Computed values

crystal & space group & case & method & remark & result & expt. \\
\hline
Ca6CuPd2Au3 & Cmmm & - & LDA & doubtful: it includes the strain energy of another functional's geometry & ΔEf -0.6 eV/atom & - \\
WFeIr2(100) surface & I4/mmm & film 5.7 angstroms in thickness & r²SCAN & - & electronic density of states near the Fermi level (within about 0.2 eV) 1.027 states/eV per atom; spin polarization P close to the Fermi level 0.40 %; largest single-site spin moment (m_max) 3.140 μ_B & - \\
Ba2In3Ga4Sn & P-4m2 & Vac_Ga× defect (site 3 of 3), 30-atom supercell, elemental reference states & HSE06 & doubtful: it includes the strain energy of another functional's geometry & defect formation enthalpy ΔHf 0.8 eV & - \\
NbCoAs & Pnma & (010) surface, 3.7 Å film & PBEsol & - & electronic density of states near the Fermi level (within about 0.2 eV) 0.664 states/eV per atom & - \\
Au2Ag6Sb & Immm & - & r2SCAN+rVV10 & - & ΔEf 0.0 eV/atom & - \\
BaSr2Al2SnO9 & P-3m1 & - & MS-B86bl & - & electronic density of states near the Fermi level (within about 0.4 eV) 0.650 states/eV per atom; energy of mixing ΔE_mix (reference states: Sr3Al2SnO9 and Ba3Al2SnO9, both in space group P-3m1) 6.583 meV per atom & - \\
CoPtNiSi3 & R3m & Pt_Ni× defect, 24-atom supercell, elemental reference states & MACE-MPA-0 (machine-learned potential) & - & defect formation enthalpy ΔHf -0.2 eV & - \\
SrAg2SiTe4 & I222 & Ga_Si defect, 1 of 4 replaced & vdW-DF3-opt2 & doubtful: it includes the strain energy of another functional's geometry & ΔE_sub -0.8 eV & - \\
TiNb2Ni3Cu3Al3 & Imm2 & - & r²SCAN & - & electronic density of states near the Fermi level (within about 0.4 eV) 0.396 states/eV per atom; G_VRH 63.35 GPa; aggregate Young's modulus Y (VRH) 169.8 GPa; energy of mixing ΔE_mix (reference states: TiNiCuAl and NbNiCuAl, both in space group F-43m) -15.04 meV per atom; νH 0.340; polycrystalline P-wave velocity 6.075 km/s & - \\
KNa2LaCl6 & R3 & La_Na× defect (site 2 of 2), 30-atom supercell, elemental reference states & PBEsol & - & defect formation enthalpy ΔHf 1.4 eV & - \\
In2PAs & P3m1 & Vac_In× defect, 36-atom supercell, elemental reference states & r²SCAN & - & defect formation enthalpy ΔHf 1.5 eV & - \\
MnSnSb2O8(010) surface & Cmmm & film 3.4 angstroms in thickness & HSE06 & not the ground state; doubtful & calculated bandgap energy 0.7 eV & - \\
Co3Si & - & (100) thin film, approx. thickness 8 Å, Fe instead of the outermost Co & r²SCAN & doubtful: the cells may differ in a second way, such as a distortion that only some of them made, so their differences needn't come from the stated change & net spin moment 1.5 μB/atom & - \\
Hg2SeTe(100) surface & P-4m2 & film 15.7 angstroms in thickness & HSE06 & - & calculated smallest valence-to-conduction band gap at the same k-point 0.624 eV & - \\
CdGa2HfO6(10-10) surface & P-3m1 & film 11.9 angstroms in thickness & HSE06 & - & calculated smallest valence-to-conduction band gap at the same k-point 2.787 eV & - \\
Sc2VC2(010) surface & C2/c & film 19.3 angstroms in thickness & PET-MAD-S 1.6 (machine-learned potential) & - & surface energy σ 2.2 J/m² & - \\
In6Se5S & P3m1 & Cd substituting for In (site 2 of 6), 1 in 18 & HSE06+D3(BJ) & doubtful & total spin moment per cell 1 μ_B & - \\
SrAu6Si(11-20) surface & R-3m & film 10.1 angstroms in thickness & PBEsol & - & electronic density of states near the Fermi level (within about 0.2 eV) 0.299 states/eV per atom & - \\
In3GaPSb3 & Cm & (010) surface, 6.6 Å film & r²SCAN & - & conduction band minimum below the vacuum level 4.5 eV & - \\
CdTe & P42/mnm & (101) surface, 11.9 Å film & HSE12+SOC & - & calculated smallest valence-to-conduction band gap at the same k-point 2.226 eV & bulk CdTe (F-43m): band gap = 1.45 eV (bulk) \\
In2Ga5As5Sb2 & Cm & Sn_Ga defect (site 5 of 5), 1 of 15 replaced & r²SCAN & - & cell length a 7.302 angstrom; unit cell dimension b 4.218 angstrom; lattice constant c 24.27 angstrom; average distance from the impurity site to the 4 nearest atoms 2.807 angstrom; per-atom volume change ΔV/V0 1.666 % & - \\
ScAlAs2S8 & P-4 & - & r2SCAN+D3(BJ)-ATM & doubtful & hole effective mass (harmonic mean over directions) 2.147 m_0 & - \\
CaTaGe & P4/nmm & Vac_Ta× defect, 24-atom supercell, elemental reference states & SevenNet-0 (machine-learned potential) & - & defect formation enthalpy ΔHf 1.1 eV & - \\
Pb5SnS5Se & P3m1 & Te_Se defect, 1 of 4 replaced & PBEsol & - & ΔE_sub 0.5 eV & - \\